First-principles data

formula & space group & system & theory & remark & result \\
\hline
CH$_{3}$I on Al/Rh-terminated RhAl(110) & - & - & RPBE//rev-vdW-DF2 & the same calculation in rev-vdW-DF2 missed its lab check on binding energies & ΔG$_{ads}$ (harmonic approximation, 200 °C, 10 Pa) 0.85 eV; ΔG$_{ads}$ (harmonic approximation, 300 °C, 10 Pa) 1.07 eV; ΔG$_{ads}$ (harmonic approximation, 400 °C, 10 Pa) 1.29 eV \\
C$_{6}$H$_{6}$* → cyclo[CCHCHCHCHCH]* + H* on the Ir(211) surface & - & - & r²SCAN+rVV10//rev-vdW-DF2 & not checked against measurements & reaction energy with each species adsorbed separately -0.08 eV \\
adsorbate-free rutile-type SnO$_{2}$(110) & - & reaction Sn* + 4 Hhfac(g) → Sn vacancy holding 4 H + Sn(hfac)4(g) at a top Sn atom (originally bonded to 5 O), 1.29 nm² surface cell & rev-vdW-DF2//r²SCAN+rVV10 & r2SCAN+rVV10 missed its lab check on which materials etch; sensitive to the slab's thickness & total reaction energy per atom removed -1.47 eV \\
gaseous SiHF & - & name: fluorosilylene & ωB97M-V//ωB97X-D3(BJ) & - & Si 3p component of the MO hosting the attached electron after geometry relaxation of the anion 92 %; F 2p component of the MO hosting the attached electron after geometry relaxation of the anion 5 %; RMS orbital radius of the additional electron in the relaxed negative ion 2.1 Å \\
alpha-Al$_{2}$O$_{3}$ & R$\bar{3}$c, rhombohedral & Cu-for-Al substitution ($\mathrm{Cu_{Al}}$), 1×10^20 uncharged defects per cm³, each with 2 unpaired electrons & PBEsol (partly with r²SCAN force constants) + T-matrix and Boltzmann transport & the same calculation in r2SCAN missed its lab check; leaves out scattering by the defect's spin or reorientation & 300 K lattice thermal conductivity k$_{⊥c}$ 31.8 W/m-K; lattice contribution to the thermal conductivity in the c direction at 300 K 32.0 W/m-K \\
alpha-quartz SiO$_{2}$ & - & defect pair of a vacant Si site and a P-for-Si substitution ($\mathrm{Va_{Si}}$–$\mathrm{P_{Si}}$), charge 0, spin 1/2, about C1 symmetry, nucleus: Si with 4 O at 1.60 to 1.69 Å, 2.44 Å from the atom with the most spin & HSE06 hybrid DFT & the isotropic part lacks core polarization & ²⁹Si principal hyperfine coupling constant (smallest in magnitude) 8.18 MHz; ²⁹Si A-tensor principal component of second-largest magnitude 9.41 MHz; ²⁹Si principal hyperfine coupling constant of largest magnitude 11.0 MHz \\
a-Ta$_{2}$O$_{5}$ with chemisorbed Ru(EtCp) (OH: 4.7 nm⁻², bound through O, formed from Ru(EtCp)2 + O-H* with EtCpH released) & - & reaction Ru(EtCp)* + H2 → RuH* + EtCpH, surface cell area 1.27 nm², p = 10 Pa & transition-state theory on r²SCAN+rVV10 & not checked against measurements; a lower path may exist; one patch of a glass that a learned potential made; the adsorbed molecule has a nearly broken bond; the saddle covers only part of the step; the slab has a lower form; with estimated vibrations & log10 A (s⁻¹), reaction from the adsorbed state, 250 °C 13.0; log10 of the first-order rate constant for reaction of the adsorbed species, in s⁻¹, at 250 °C -0.3 \\
m-ZrO$_{2}$($\bar{1}$11) hydroxylated with 4.5 bridging OH nm⁻² & - & HfCl4 adsorbed on a full inhibitor layer of butanal (bound by butanal + H* → C4H9O*; 3.0 per nm²), less one molecule per cell,, 1.33 nm² supercell & r²SCAN+rVV10 & - & minimum Hf(molecule)–O(surface) distance 2.12 Å; vertical distance of the precursor's Hf above the undisturbed layer's highest heavy atom -2.1 Å; net molecular charge in the adsorbed state (Bader partitioning) -0.15 e \\
amorphous SiBCN with 8 at.% H (Si$_{28}$B$_{24}$N$_{54}$C$_{8}$H$_{10}$ model) & - & reaction B-C + NH3 → B-NH2 + H-C of one molecule with one B-C bond, one 1.72 Å bond chosen for a low-energy saddle point, first shell 1 N + 2 C around the attacked B and 4 B around the leaving C, whose remaining bonds make angles of 87°, 109° and 119° with that bond & r²SCAN on r²SCAN+rVV10 geometries & the same calculation in r2SCAN+rVV10 missed its lab check on reaction energies; the glass is a bond-switching model; this glass's gap and easiest reactions may be those of defects & overall reaction energy from the free gas molecule and guest-free glass to the product (negative if downhill) -1.15 eV \\
interstitial K in amorphous Ti$_{37}$Al$_{27}$C$_{36}$ & - & starting positions at the largest voids, after relaxation, mean over sites & r2SCAN meta-GGA & not checked against measurements; a learned potential made the glass; the glass settled further at some sites & solution energy with respect to elemental bulk K 2.91 eV \\
O vacancy near the interface of amorphous SiO$_{2}$ on one-layer MoS$_{2}$ & - & 2.5 Å into the amorphous SiO2 from interface 1, total charge 0, reaction: Si-Si + H2O → Si-OH + H-Si & HSE06+D3(BJ) & one path at one site in one model; not checked against measurements & E$_{TS}$ relative to neutral site + H$_{2}$O(g) 0.51 eV; final-state energy relative to the isolated neutral site and gas-phase H$_{2}$O -2.80 eV \\
Ni_3 on clean distorted-cubic TaN(100) & - & lowest-energy structure found, unreacted with the surface & r²SCAN+rVV10 & this method missed its lab check; the slab's magnetism may be an artefact; a soft, vacancy-free slab, unlike the real crystal & energy per atom to break the cluster up completely into isolated adatoms on the surface 0.57 eV; ΔE for detaching one adatom to infinite separation on the surface 0.70 eV; formation energy per metal atom (reference: bulk metal) 1.11 eV; average binding energy per atom of the supported cluster, free-atom reference (positive = bound) 3.74 eV \\
clean (110) surface of tungsten & - & reaction HfCl4 → HfCl3* + Cl* at a full inhibitor layer of 1-hexyne (bound by BuCCH → C6H9* + ½ H2; 5.4 per nm²), 1.48 nm² supercell & rev-vdW-DF2//r²SCAN+rVV10 & not checked against measurements; other bonds change too; the inhibitors move aside, over an unknown barrier & ΔE$_{r}$ for forming the adsorbed products from the non-interacting reactants 1.32 eV \\
blue gold (AuIn$_{2}$) & - & - & r²SCAN + SOC & not checked against measurements & G/A (ballistic) across (001) 0.639 ×10¹⁵ S/m²; G/A (ballistic) across (110) 0.642 ×10¹⁵ S/m²; G/A (ballistic) across (111) 0.667 ×10¹⁵ S/m²; ballistic conductance per area, mean over all planes 0.649 ×10¹⁵ S/m² \\
p(2×1)-O/Mo(110) (0.5 ML, threefold hollow) & - & O atom (bonded to H and C; donating an H bond to O) of intact adsorbed HCOOH, surface coverage 0.89 nm⁻² & PBEsol ΔSCF on r²SCAN+rVV10 geometries & not checked against measurements; at best metastable, as a reacted form is lower & ΔBE(O 1s) vs. O bonded to H and C in HCOOH(g), bare-surface work function added -2.39 eV \\
SiO$_{2}$-on-silicon system with (001) substrate orientation & - & Si atom (bonded to 4 O at 1.57 to 1.66 Å; bonded to the added O; 3.2 Å into the amorphous SiO2 from the interface) at a Si dangling bond (backed by three O) with added O (charge -1; 3.0 Å into the amorphous SiO2 from the interface) in a stack & PBEsol ΔSCF on HSE06 geometries & atoms' shifts narrowly missed their lab check; one small model of the interface; a bond of the stack has broken; the frozen core made Si's shifts 12% too large in test molecules & defect-induced shift in the Si 2p binding energy of the same atom -0.79 eV; Si 2p binding-energy shift excluding final-state screening, vs. the same atom with no defect -0.85 eV; final-state contribution to the Si 2p core-level shift relative to the same atom without the defect 0.06 eV \\
HfO$_{2}$ (polar orthorhombic, Pca2_1) with Al on 6.25% of cation sites and O-site vacancies of which 1.56% of O sites are compensating and 1.56% uncompensated & - & zero stress, single Hf$_{30}$Al$_{2}$O$_{62}$ SQS cell, homogeneous polarization switching with polar and spacer layers interchanged & DFT-LDA & not checked against measurements & ferroelectric switching barrier 73.8 meV per formula unit; energy of the polarization-reversed state with respect to the starting state, for a fixed dopant arrangement 46.5 meV per formula unit; switched charge density along c divided by two (P$_{s}$) 49.7 μC/cm2 \\
β-Si$_{3}$N$_{4}$(0001) surface terminated with 6.0 NH$_{2}$ and 6.0 NH per nm² & - & band of the rock of NH2 bonded to Si (2 modes per cell) at the reacting site before the step N-H* + SiMe3Cl → N-SiMe3* + HCl, cell area 1.5 nm² & r²SCAN+rVV10 & such values missed their lab check in r2SCAN+rVV10 & minimum harmonic wavenumber among the band's modes 853 cm-1; position of the band's highest-lying mode in the harmonic approximation 884 cm-1 \\
single Li atom adsorbed on a free-standing 1H-MoS$_{2}$ monolayer containing one substitutional Re at one Mo site & - & - & rev-vdW-DF2 on r²SCAN+rVV10 geometries & not checked against measurements & barrier to cross the sheet from its landing position 3.39 eV \\
cubic Cu & Fm$\bar{3}$m, cubic & (111) cleavage through a layer of substitutional Hf on Cu sites, hafnium sheet concentration 4.52/nm², equivalent to 1 in every 4 primitive planar cells, neutral supercell, split at an interlayer distance of 2.06 Å & RPBE on rescaled r²SCAN geometries & the same calculation in r2SCAN missed its lab check & segregation energy per Hf atom from the bulk to the relaxed fracture surface (negative for an embrittler) -0.12 eV; change in relaxed work of separation ΔW$_{sep}$/W$_{sep}$,0 relative to the pure crystal -3.7 % \\
free-standing fluorite (Fm-3m) CeO$_{2}$(110) slab with 8 cation layers & - & after adsorption of 1 H$_{2}$O per 42 Å² on each of the two surfaces & r²SCAN+rVV10 & not checked against measurements; sensitive to the arrangement of H & average bond length of 3-fold coordinated O at the surface with the higher vacuum level 2.28 Å; ⟨q$_{Bader}$⟩ of O bound to 3 cations at the higher-E$_{vac}$ surface -1.15 e; average bond length d of OH with 1 cation neighbor on the higher-vacuum-level side 2.12 Å; mean Bader charge on OH coordinated to 1 cation on the higher-vacuum-level side -0.61 e; average bond length of OH bonded to 3 cations on the surface with the higher vacuum level 2.52 Å; average partial charge (Bader) on OH attached to 3 cations on the face where the vacuum level is higher -0.68 e \\
orthorhombic TiSi & Pnma, orthorhombic & Ni-for-Ti substitution ($\mathrm{Ni_{Ti}}$) & r2SCAN meta-GGA & - & point-defect relaxation volume from a 192-site supercell calculation -3.5 Å^3; nearest defect atom–Si distance 2.41 Å; distance of the Ni defect atom from the centre of its site 0.18 Å; Q$_{Bader}$(Ni), defect atom -0.10 e \\
O⁺ fragment ion production via e⁻ + SO$_{2}$(OH) → SO(OH) + O⁺ + 2e⁻ in the gas phase & - & - & PBE0-D3(BJ)//ωB97X-D3(BJ) & not checked against measurements & 0 K thermochemical threshold energy 17.63 eV \\
a-In-Ga-O (cation ratio In:Ga = 1:5) & - & Ga atom (bonded to 6 O; 3.44 Å from the defect) at an O vacancy holding two H (charge 0; as two H on metals; the missing O was bonded to 1 In and 3 Ga; nearest metals Ga at 2.1 Å, Ga at 2.1 Å, In at 2.3 Å, Ga at 2.8 Å and In at 3.5 Å) & HSE06 on r²SCAN geometries & such values missed their lab check; a learned potential made the glass & ⁷¹Ga quadrupolar coupling constant C_Q 12.7 MHz \\
SiH3SiHSiH3 adsorbed on Ru/Si-terminated CsCl-type RuSi(110) precovered with 1.2 dmbd per nm² & - & 1.7 nm² cell, dmbd: 2,3-dimethylbutadiene & rev-vdW-DF2 & a bond is so stretched that an adsorbate may be little more than its pieces; an adsorbed state may be short-lived & shortest Si–Ru bond length between adsorbate and surface 2.39 Å; shortest bond from adsorbate Si to surface Si 2.48 Å; shortest H–Ru bond length between adsorbate and surface 1.64 Å; longest Si-H bond length in the adsorbate 1.74 Å; length of the Si–Si bond in the adsorbed state 2.49 Å \\
CoSi$_{2}$(110) surface reaction SiClN(C(CH$_{3}$)(NCH(CH$_{3}$)$_{2}$))(CH(CH$_{3}$)$_{2}$) → iPr-amd + SiCl (Co/Si termination, all species adsorbed) & - & iPr-amd: N,N'-diisopropylacetamidinate & harmonic transition-state theory on r²SCAN+rVV10//rev-vdW-DF2 & the same calculation in rev-vdW-DF2 missed its lab check on barriers; no saddle, as the path falls straight to the products & log10 k$_{f}$(200 °C) in s⁻¹ 8.3; log10 k$_{f}$(300 °C) in s⁻¹ 9.1; log10 k$_{f}$(400 °C) in s⁻¹ 9.6; log10 of the reverse rate constant in s⁻¹ at 300 °C, per site at unit coverages 1.7 \\
a shorted capacitor of polar (Pca21) HfO2 (001) between N-ended NbN(111) electrodes & - & 8 cation planes thick, rock-salt NbN strained to fit the film, abrupt single-domain model, polarization counted from cubic fluorite & r²SCAN+rVV10 & not checked against measurements; an electrode reconstructed & P$_{⊥}$ (E = 0, mid-film structure, vs. cubic fluorite) 65.4 μC/cm2; electric displacement at the centre of the film 68.0 μC/cm2; strain normal to the interface at the film's mid-thickness, taking bulk with the same in-plane lattice as zero -0.6 % \\
the reaction Rh(CH2CHCHCH2)Cp(g) + 18 H2O(g) → Rh(s) + 9 CO2(g) + 47/2 H2(g) & - & - & rev-vdW-DF2 & this method missed its lab check, putting depositions too far uphill & reaction energy from total electronic energies 6.95 eV; reaction free energy ΔG(T = 200 °C, p$_{i}$ = 1 bar for each gas) -3.85 eV; reaction free energy ΔG(T = 300 °C, p$_{i}$ = 1 bar for each gas) -5.25 eV; reaction free energy ΔG(T = 400 °C, p$_{i}$ = 1 bar for each gas) -6.72 eV \\
cubic CoSi & P2$_{1}$3, cubic & suspended (100)-oriented film, 1.75 nm in thickness,, 32-atomic-layer slab, both surfaces Co/Si-terminated and cut 1.32 Å above the next Co/Si layer, T = 300 K, transport along the lower-conductance in-plane <100> direction, projected onto atomic spheres & r2SCAN meta-GGA & magnetic here, unlike the bulk, perhaps spuriously; functionals differ widely on its moments & fraction of the ballistic conductance carried by layer 1 from the top (Si) 0.6 %; fraction of the ballistic conductance carried by layer 2 from the top (Co) 4.1 %; fraction of the ballistic conductance carried by layer 3 from the top (Co) 4.5 %; fraction of the ballistic conductance carried by layer 4 from the top (Si) 0.2 %; fraction of the ballistic conductance carried by layer 5 from the top (Si) 0.2 %; fraction of the ballistic conductance carried by layer 6 from the top (Co) 3.3 % \\
single O-for-Se substitution in a freestanding 2H-WSe$_{2}$ monolayer strained in plane to ε$_{xx}$ = ε$_{yy}$ = −2% & - & - & r²SCAN+rVV10 & not checked against measurements & E$_{f}$(q = 0), O$_{2}$ gas and solid Se references -2.11 eV \\
antipolar Pbca phase of ZrO$_{2}$ with Mg substituted on 6.25% of the cation sites and 3.12% of the O sites vacant for charge compensation & - & fully relaxed, single Zr$_{30}$Mg$_{2}$O$_{62}$ SQS & HSE06 on r²SCAN+rVV10 geometries & not checked against measurements & theoretical bandgap energy (counting any defect levels) 5.3 eV \\
extra O atom at an interstitial site near the amorphous Al$_{2}$O$_{3}$/amorphous InGa$_{3}$Zn$_{2}$O$_{8}$ interface & - & d = 2.9 Å from interface 2 into a-Al$_{2}$O$_{3}$, bonding: 4 Al (q = +2), 3 Al (q = -2) & HSE06 hybrid DFT & one site in one model; the defect moves or rebonds away from this site; this method missed its lab check & effective Hubbard correlation energy U of the defect at charge +1 -0.71 eV \\